formula, symmetry, case, theory, remark, result
SnAu2Cs2S4, C2/c, "Ga atom occupying a Sn lattice site, 1 out of 4", DFT-LDA, -, net μ_spin per cell 1 Bohr magnetons
mercury sulfide (1 0 0) surface, Pmn2_1, 15.3 Å slab, DFT-LDA, -, conduction band minimum below the vacuum level 4.91 eV
Ni2PtB, Cmcm, "neutral Pt-on-B antisite, 24-atom simulation cell", HSE06 hybrid DFT, -, average DOS within approximately ±0.4 eV of the Fermi level 0.470 states/eV per atom
Mn2GaGe, I4mm, "(110) surface, 3.8 Å film", DFT (PBEsol), doubtful, workfunction 4.68 eV
TaZr4S10, C2/m, "sheet, 2 monolayers", HSE06+D3(BJ), -, average DOS within approximately ±0.2 eV of the Fermi level 0.200 states/eV per atom
In3Mg4, P6_3/m, -, r2SCAN meta-GGA, -, lattice parameter along the a axis 8.366 Å; lattice constant c 5.307 Å; crystal density 4.560 g/cm3; ⟨d_NN⟩ 3.049 Å; minimum atomic pair distance r_min 3.040 Å
HfTiCrN3 (11-20) surface, P3m1, 7.7 Å slab, r2SCAN meta-GGA, not the ground state, average DOS within approximately ±0.2 eV of the Fermi level 0.287 states/eV per atom; spin polarisation near the Fermi level -13.23 %; maximum local spin moment 3.176 Bohr magnetons
HgTl, -, "(110) film, about 11 Å thick", HSE03, -, theoretical electronic band gap 0.00 eV
Al4Ru5Ti (1 1 0) surface, P4/mmm, 4.2 Å slab, r2SCAN meta-GGA, -, theoretical electronic band gap 0.00 eV
UPTe (1 0 0) surface, I4/mmm, 6.0 Å slab, HSE06 hybrid DFT, -, workfunction 4.73 eV
Bi2Ir2TeS, P2_1, -, PET-OMAD-S (machine-learned potential), -, E_form -0.21 eV atom⁻¹
magnesium orthogermanate (0 0 1) surface, Fddd, 5.4 Å slab, HISS, doubtful: it includes the strain energy of another functional's geometry, surface formation energy 1.07 J/m^2
Pd4PtRh, -, "(001) film, thickness ≈ 13 Å, indices referred to the ordered cell, Ag substituted for the outermost Pd", vdW-DF-C09, -, magnetic moment per atom 0.20 μB per atom
Ru4WTa5, P4/mmm, -, PET-OMAD-S (machine-learned potential), doubtful: the cell is unstable against strain in DFT, isotropic shear modulus μ (Hill approximation) 67.02 GPa; VRH Young's modulus 184.7 GPa; elastic stiffness c11 303.1 GPa; elastic stiffness c12 250.2 GPa; elastic stiffness c13 204.3 GPa; elastic stiffness c33 346.2 GPa
A15 PtNb3, -, "Hf atom occupying a Pt lattice site, 1 out of 8", r2SCAN meta-GGA, -, average DOS within approximately ±0.4 eV of the Fermi level 0.957 states/eV per atom
Al2Y4O, -, "(100) film, thickness ≈ 11 Å, indices referred to the ordered cell", DFT (PBEsol), -, workfunction 3.06 eV